When the (111) monoclinic Mg₃Nb₂O₈ surface in C2/m (terminated by a half-occupied layer of O over a half-occupied layer of O and Mg) is calculated with r2SCAN, the specific surface energy is 1.04 J m⁻².